Calculated properties

* O vacancy near the interface of nitrided SiO2 on 4H-SiC(11-20), layer: amorphous SiO2, distance from interface 1: 2.6 Å, bonded atoms: 2 Si: HISS (remark: one site in one model; a metastable level in HSE06; its rebonding leaves an atom further out short of a bond; not converged with the cell's size; a charge may be bound only by the small cell; the same calculation in HSE06 missed its lab check) Et − Ev (+2/+1), 4H-SiC 1.12 eV